Simulation summary

dissociation of adsorbed CH₃CH₂I into adsorbed CH₃CHI and H on Mo(110) with 2.3 preadsorbed Cp ligands per nm², in-plane cell area 1.75 nm²; rev-vdW-DF2 (remark: this method missed its lab check on clean surfaces' barriers; only an estimate, as no saddle converged; a reactant or product has no intact minimum; further bonds break past the saddle); reaction barrier measured from the adsorbed reactant 0.31 eV
polar orthorhombic (Pca21) ZrO2 with Lu on 6.25% of the cation sites and compensating vacancies on 1.56% of the O sites, (001) film at 0% biaxial strain, one quasi-random Zr30Lu2O63 cell, uniform polarization reversal with oxygen crossing the cation planes, through Pbcm; PBEsol (remark: not checked against measurements); activation barrier for ferroelectric switching 142.4 meV per formula unit; reaction energy of polarization switching, E_final − E_initial, without dopant rearrangement 1.9 meV per formula unit; c-axis spontaneous polarization, half the polarization change on switching 66.2 μC/cm2
bixbyite In2O3 (Ia-3), P on O's site, charge +3, P relaxed off the site, like an interstitial beside a vacancy, no free-carrier scattering; PBEsol (partly with r²SCAN force constants) + T-matrix and Boltzmann transport (remark: the same calculation in r2SCAN missed its lab check on dopants that give free carriers; the defect's scattering is probably a little low); lattice contribution to the thermal conductivity at room temperature with 1 × 10¹⁷ defects per cm³ 12.8 W/mK; κph (T = 300 K, n_def = 1 × 10¹⁸ cm⁻³) 12.5 W/mK; κ_lat(300 K) at a defect concentration of 1×10¹⁹ cm⁻³ 10.9 W/mK; lattice thermal conductivity (LTC) with 1 × 10^20 defects/cm^3 at room temperature 6.53 W/mK
amorphous In-Zn oxide (In:Zn = 2:1), Zn atom (bonded to 4 O; 2.62 Å from the defect) at interstitial H (charge +1; as a hydroxyl; nearest metals Zn at 2.4 Å, Zn at 2.5 Å, In at 2.6 Å, Zn at 2.6 Å and Zn at 3.0 Å); r2SCAN (remark: not checked against measurements; a learned potential made the glass; without the cell's charged background, about 0.2 eV higher per unit of positive charge; with the core hole its sign may differ); Zn 1s binding energy shift in the initial-state approximation, relative to the Zn mean in the pristine film 0.11 eV; Zn 1s BE shift (initial state only, same atom, defective minus pristine) 0.13 eV
alpha-quartz SiO2 (P3221), C on O's site next to Zr on Si's site, charge +1, spin 1/2, about C1 symmetry; r²SCAN on HSE06 geometries (remark: a lower, rearranged state exists); total spin population on the C atoms 0.63 electrons; total spin population on the O atoms 0.25 electrons; total spin population on the Si atoms 0.04 electrons; total spin population on the Zr atoms 0.07 electrons
hydroxylated m-HfO₂(1̄11) slab with 2.3 singly coordinated and 2.3 bridge-bonded OH groups per nm² of surface, C atom (in C5H5Co; bonded to H, 2 C and Co; one of 5 alike) of the adsorbed product of the step O-H* + CoCp2 → O-Co(C5H5)* + CpH, adsorbate coverage of 0.76 per nm²; r²SCAN ΔSCF on r²SCAN+rVV10 geometries (remark: its lab check passed, but had no case like this; the product may have lower forms; less sure, as electrons probably drifted into a level that the hole pulls down; functionals disagree widely); C 1s core ionization energy (relative to the vacuum level of the surface with no adsorbate, calibrated using one experimental peak) 289.30 eV
Ta₂C (P3̄m1), osmium substitutional on carbon (Os_C); optB86b-vdW on r²SCAN geometries (remark: not checked against measurements); heat of solution of osmium (references: bulk Os, diamond-phase carbon) 7.51 eV
Si–C scission (cluster: Si(OSiH₃)₂(OH)-CH₃, model for: low-k SiCOH, etchant: aq. HF with H₃O⁺), associative route in 1 M pre-associated etchant with 3 extra explicit solvent waters; r²SCAN-D4/SMD//B3LYP-D4 (remark: this method missed its lab check); reactant-complex free energy at 25 °C, referenced to the free reactants 22.8 kJ/mol; Gibbs free energy of the first transition state (Si-F bond formation and 3 H transfers) relative to the separated reactants at 25 °C 70.8 kJ/mol; ΔGIM relative to the sum of the isolated reactants (adduct intermediate, T = 25 °C) 43.1 kJ/mol; G_rel of TS2 (Si–C scission + 2 H transfers, 25 °C, zero at isolated reactants) 152.4 kJ/mol; ΔG(separated reactants → product complex) at 25 °C -83.4 kJ/mol
the gas-phase dissociative ionization e⁻ + Sc(NHMe)3 → Sc(NHMe)2⁺ + NHMe + 2 e⁻; r²SCAN-D4//ωB97X-D3(BJ) (remark: not checked against measurements); 0 K thermochemical limit for the reaction 9.18 eV
T-phase (P4mm) KNbO₃ (001) layer between two grounded Au (001) contacts, 16 cation planes thick, ending in NbO2 below and KO above, fcc Au strained to fit the film, abrupt single-domain model, polarized toward the top interface, at the interface that the polarization points away from; r²SCAN+rVV10 (remark: not checked against measurements); height of the first electrode layer above the film's outermost cations 2.96 Å; rumpling of the electrode's first atomic plane 0.11 Å; Bader charge summed over the near half of the electrode, per interface area -0.08 e/nm²; average Bader charge per O atom in the film's outermost O layer -1.21 e; signed distance from the film's outermost cation plane to its outermost oxygen atom (outward positive) 0.21 Å
Ti (P6₃/mmc), free-standing (0001) slab, 1.39 nm thick,, 6-layer slab; PBEsol on rescaled r²SCAN geometries (remark: functionals differ widely on its moments); g(EF), electronic density of states per atom at the Fermi level 1.32 states/(eV atom)
intermediate of the gas-phase ligand exchange NbH3Cp2 + AlCl3 → NbH3CpCl + AlCpCl2, total spin 0, having both the existing and the new bonds; ωB97X-D3(BJ); ΔS with respect to the free reactants at 298 K and 1 bar -167.2 J/(mol K); d(Nb–Cl) of the additional bond between the reactants 2.71 Å; Nb-Cl Mayer bond order (extra bond between the reactants) 0.41; overall charge on the first reactant's atoms by Hirshfeld (stockholder) partitioning 0.07 e